compound  system  functional  remark  mean formation energy per adsorbate at 11.5 per nm², referenced to CH4(g), NH3(g) and H2(g) [eV]
an adlayer of CN on Ni-terminated δ-Ni2Si(100) (axes b < a < c)  1.05 nm² cell  RPBE//rev-vdW-DF2  not checked against measurements; the surface itself rearranges; at best metastable in rev-vdW-DF2; may be far too high, as forms that rebuild the surface were set aside  3.76